DFT results

According to r2SCAN, a Zn atom (bonded to 4 O; 3.30 Å from the defect) at interstitial H (charge -1; as a hydroxyl; nearest metals Zn at 2.4 Å, Zn at 2.5 Å, Zn at 2.6 Å, Zn at 2.6 Å and Zn at 2.7 Å) in amorphous In-Zn-O with In:Zn = 1:3 (remark: not checked against measurements; a learned potential made the glass; it may ionize in a larger cell; metals trap two of the electrons, and in HSE06 such forms are almost never as stable as charge +1; without the cell's charged background, about 0.2 eV higher per unit of positive charge; with the core hole its sign may differ) has an initial-state Zn 1s binding energy relative to the average for zinc in the defect-free film of 0.15 eV and a change in the atom's initial-state Zn 1s binding energy on introducing the defect of -0.02 eV.

At the r2SCAN+rVV10 level, a surface Hf atom (bonded to 6 O, and to O of the adsorbate; 3.3 Å below the adsorbate-free surface's top heavy atom) beside intact adsorbed CF3COOH on amorphous HfO2 with 6.7 OH per nm² (coverage 0.84 per nm²) (remark: one small patch, and a learned potential made the glass; at best metastable, as a reacted form is lower; a bond of the surface opens) shows a smallest bond length d(Hf–O) of 1.99 Å, a largest bonded Hf–O distance of 2.26 Å and a Hf–O bond length to the adsorbate of 2.32 Å.

At the r2SCAN-D4//PBE0-D3(BJ) level, the gas-phase reaction [BCl2(NMe2)]2 → 2 BCl2(NMe2) (remark: not checked against measurements) shows an enthalpy of dissociation at 298 K of 47.6 kJ/mol.

According to ωB97M-V/SMD//B3LYP-D4 with no outer waters, [Fe(C5H5N)(H2O)5]³⁺ in aqueous solution (octahedral, sextet, ligand bound by 1 ring N; ligand, in any protonation state: pyridine) has a partial charge on Fe from IAO population analysis of 1.99 e, an intrinsic atomic orbital charge on the pyridine ligand of 0.23 e, a ⟨q_IAO⟩ of the H₂O ligands of 0.16 e, a charge of the most positive hydrogen atom in the intrinsic atomic orbital basis of 0.458 e and a Fe atomic spin density of 4.40.

According to HSE06 on r2SCAN+rVV10 geometries, wurtzite AlN co-doped with Zn (16.7% of cation sites) and Ta (8.33% of cation sites) (cell relaxed to zero stress, single Al36Zn8Ta4N48 SQS, all units switched together via the layered hexagonal phase) (remark: not checked against measurements) has an activation barrier for ferroelectric switching of 201.6 meV per formula unit.

At the RPBE//rev-vdW-DF2 level, the reaction CHCHCHCC* → CHCHCH* + C2* on Al-terminated RuAl(100) (remark: the barrier may be too low, as DFT didn't follow the whole path) shows an activation energy (Ea) relative to the adsorbed reactant state of 1.16 eV.

At the r2SCAN + a Boltzmann size-effect model level, CsCl-type AlOs (single-crystalline, (111) top surface, in-plane current with I ⟂ [10-1], specularity parameter p = 0 at all surfaces) (remark: not checked against measurements; its bulk resistivity comes from a calculation that missed its lab check) shows a thin-film resistivity at 295 K and 5 nm thickness of 12.8 micro-ohm cm, a thin-film resistivity at 295 K and 10 nm thickness of 9.71 micro-ohm cm and a thin-film resistivity at 295 K and 20 nm thickness of 8.01 micro-ohm cm.

At the r2SCAN on HSE06 geometries level, a Ti-site vacancy (V(Ti)) in rutile TiO2 (charge -3, spin 1/2, about C1 symmetry, nucleus: Ti with 6 O at 1.87 to 2.03 Å, 1.99 Å from the atom with the most spin) (remark: this charge is never the stable one; in a test radical the isotropic part was over 25% off the all-electron value) shows a ⁴⁷Ti isotropic hyperfine coupling constant of 5.63 MHz and a dipolar hyperfine constant T for ⁴⁷Ti (A∥ = a_iso + 2T) of -0.23 MHz.

At the ωB97M-V/SMD//B3LYP-D4 with 12 explicit outer waters level, the ligand substitution [Ni(H2O)6]²⁺ + C6H15NO3 ⇄ [Ni(C6H15NO3)(H2O)2]²⁺ + 4 H2O in aqueous medium (ligand, in any protonation state: triethanolamine) (remark: this method missed its lab check; the method's mean absolute error on like measurements is 1.8 log units) shows a lg K for complex formation at 25 °C of 9.7 and a standard Gibbs free energy change for the reaction at 25 °C of -55.1 kJ/mol.

According to PBEsol, GB diffusion of Se in the Σ5 (310)[001] symmetric tilt GB of fcc Ag (remark: the same calculation in r2SCAN missed its lab check) has a ΔE_sub of Se relative to the most stable Se state there of 0.00 eV, an energy of the Se_Ag–V_Ag pair relative to the most stable Se state there of 0.49 eV and an energy of the Se interstitial/interstitialcy relative to the lowest-energy Se configuration there of 0.29 eV.

According to transition-state theory on optB88-vdW//r2SCAN+rVV10, the reaction O-H* + Ru(EtCp)2 → O-Ru(EtCp)* + EtCpH (Ru(EtCp)2 = bis(ethylcyclopentadienyl)ruthenium) on amorphous SiO2 with a methylated surface, used as a model of SiOCH, having 2.8 Si-CH3 and 1.4 OH per square nanometer (in-plane cell area 1.45 nm², pressure of the gas 10 Pa) (remark: r2SCAN+rVV10 missed its lab check on sticking probabilities; a higher saddle may lie on the way; one patch of a glass that a learned potential made; the slab may have a lower form) has an activation energy for reaction out of the adsorbed state from the Arrhenius equation at 250 °C of 1.77 eV, a log10 of the first-order rate constant for reaction of the adsorbed species, in s⁻¹, at 250 °C of -4.9, a log10 of the reverse rate constant in s⁻¹ at 250 °C of 6.0 and a log10 of forward reaction events per site per second at 250 °C, disregarding the reverse reaction of -8.5.

At the RPBE//rev-vdW-DF2 level, the reaction C2H6* → C2H5* + H* on Pt(111) (remark: the reactant is unbound in this method, so this means little) shows an activation energy (Ea) relative to the adsorbed reactant state of 0.89 eV.

At the HSE06 on r2SCAN+rVV10 geometries level, antipolar o-HfO2 (Pbca) with 3.12% Ca cation substitution compensated by 1.56% vacancies on the O sublattice (Hf31CaO63 SQS supercell, one configuration, matched to the polar phase's (111) plane at -2% biaxial strain, own lowest-energy orientation) (remark: not checked against measurements) shows a HOMO offset relative to the polar Pca2_1 film, with levels aligned at the anions of -0.11 eV and a conduction-band-minimum shift from the polar Pca21 film's value, anion-aligned of 0.09 eV.

At the B3LYP-D4/C-PCM level, the second transition state in the aqueous cleavage of the Si-H bond of SiH-H on an edge of a ten-atom cage cut from silicon and capped with H, as on a (100) face (a cluster model of silicon) by OH⁻ (3 further explicit waters, etchant at 1 mol/L, associative path; at this point: Si-H breaks) shows a d(Si–H) for the bond to the leaving group of 2.562 Å and a magnitude of the unstable-mode frequency of 102 cm^-1.

At the PBE0-D3(BJ)//ωB97X-D3(BJ) level, the gas-phase dissociative electron attachment e⁻ + LaCl2(NEtMe) → LaCl2⁻ + NEtMe (remark: not checked against measurements) shows a thermodynamic energy threshold E_thr at 0 K of 2.53 eV.

According to LAK on r2SCAN geometries, an O atom (bonded to 3 In; to 3 In and 1 Ga without the defect; 2.51 Å from the defect) at an O vacancy holding two H (charge 0; as two H on metals; the missing O was bonded to 4 In; nearest metals In at 2.1 Å, In at 2.2 Å, In at 2.6 Å, In at 2.6 Å and In at 3.5 Å) in amorphous In-Ga-O with In:Ga = 2:1 (remark: such values missed their lab check; a learned potential made the glass) has a ¹⁷O quadrupole coupling C_Q (eQV_zz/h) of 3.51 MHz.